RhSn4 (I4_1/acd) was studied in GGA-PBEsol (remark: doubtful), where its near-Fermi-level density of states (DOS, window half-width ≈ 0.4 eV) equals 0.386 states/eV per atom.
hexagonal gadolinium oxide(11-20) (P-3m1) (slab thickness = 3.7 Å) was studied in r2SCAN meta-GGA, where its magnetic moment equals 2.80 μB per atom.
Within HLE17, AgAl2Ti(1 0 0) (I-4m2) (slab thickness = 3.9 Å) is found to have a vacuum work function of 4.21 eV.
AgCuSnTe3 (P2_1/m) was studied in GGA-PBEsol, where its formation energy per atom equals -0.08 eV per atom.
TaAs2 (I4/mmm) was studied in GGA-PBEsol, where its bulk modulus equals 159 GPa.
Within r2SCANh, a substitutional H impurity at the O site (site 2 of 3) in Ba2F4O3W (Cc) (1 out of 12) is found to have a calculated largest eigenvalue gap in the neighborhood of the Fermi level of 3.014 eV, a calculated E_gap (HOMO-LUMO) of 2.180 eV, a cell spin magnetic moment of 1 μ_B and a largest local magnetic moment (spin contribution) of 0.388 μ_B.
ordered In0.5GaAl0.5O3(0 0 1) (C2/c) (slab thickness = 5.2 Å) was studied in HSE06 hybrid DFT, where its calculated bandgap equals 3.42 eV.
Ag2Ta3(1 1 0) (I4/mmm) (slab thickness = 4.7 Å) was studied in r2SCAN meta-GGA, where its mean nearest-neighbor separation equals 2.666 Å, its film thickness t from the outermost nuclear positions equals 2.600 Å and its closest atom–atom distance equals 2.597 Å.
Within r2SCAN meta-GGA, a substitutional Cd impurity at the In site (site 5 of 5) in ordered In0.875Ga0.125Te (C2) (1 out of 14) is found to have a substitution energy E_sub of 0.23 eV.
Within r2SCAN meta-GGA, a neutral Ge vacancy (site 7 of 13) in Sn3Ge13 (Cm) (48-atom cell) (remark: doubtful: a label or description may not fit the structure that was computed) is found to have an average outward breathing displacement of the defect's nearest neighbours of -0.572 Å.
The neutral Cu vacancy (next to 6 Ca and 3 Mg) in CaCuMg (P31m) (27-atom simulation cell, with respect to the elemental phases) was studied in HSE06 hybrid DFT (remark: doubtful: it includes the strain energy of another functional's geometry), where its E_form equals 0.41 eV.
Bi2Rh(0 1 0) (P-1) (slab thickness = 12.8 Å) was studied in HSE06 hybrid DFT, where its calculated bandgap equals 0.00 eV. In the lab, bulk Bi2Rh (phase not stated) shows a band gap of 0 eV (a metal, no gap).
Within TM, a substitutional Ru impurity at the vanadium site in monazite-type lanthanum vanadate (1 out of 4) is found to have a cell spin magnetic moment of 1 μ_B and a largest local magnetic moment (spin contribution) of 0.623 μ_B.
FrH5Rb4 (Immm) was studied in r2SCAN meta-GGA, where its calculated largest eigenvalue gap in the neighborhood of the Fermi level equals 2.933 eV and its calculated E_gap (HOMO-LUMO) equals 2.933 eV.
AlPdZr2(1 1 0) (P4/mmm) (slab thickness = 8.5 Å) was studied in r2SCAN+D3(BJ), where its near-Fermi-level density of states (DOS, window half-width ≈ 0.2 eV) equals 0.948 states/eV per atom.
Ni substituting for Al (site 2 of 3) in La2PtPd3Al4 (P-4m2) (1 in 16) was studied in r2SCAN-L, where its near-Fermi-level density of states (DOS, window half-width ≈ 0.4 eV) equals 0.716 states/eV per atom.
ordered Ta0.75Nb0.25NO (Cm) was studied in MACE-MPA-0 (machine-learned potential), where its bulk modulus equals 199 GPa.
HfIrPdSc(1 1 0) (F-43m) (slab thickness = 11.5 Å) was studied in MVS, where its near-Fermi-level density of states (DOS, window half-width ≈ 0.2 eV) equals 0.563 states/eV per atom.
ordered Mg0.4Cd0.6S (R-3m) was studied in HISS, where its calculated lowest direct band-gap energy E_dir equals 2.925 eV.
A sheet of V2MnBr6 (C2/m) (2 layers) was studied in HSE06 hybrid DFT (remark: not the ground state), where its calculated bandgap equals 3.45 eV.
Within HSE06 hybrid DFT, Au2MgSn(1 1 0) (Fm-3m) (slab thickness = 9.5 Å) is found to have a calculated bandgap of 0.00 eV.
Within DFT-LDA, a substitutional Bi impurity at the Sr site in BaO6Sc2Sr2 (I4/mmm) (1 out of 6) (remark: doubtful: it includes the strain energy of another functional's geometry) is found to have a substitution energy E_sub of 5.51 eV.
Within vdW-DF3-opt2, the neutral B interstitial in RuZn2Zr3 (P-3m1) (36-atom simulation cell, with respect to the elemental phases) (remark: doubtful: it includes the strain energy of another functional's geometry) is found to have an E_form of -0.13 eV.
Within BEEF-vdW, AuZr8(1 0 0) (I4/mmm) (slab thickness = 14.3 Å) is found to have a near-Fermi-level density of states (DOS, window half-width ≈ 0.2 eV) of 1.343 states/eV per atom.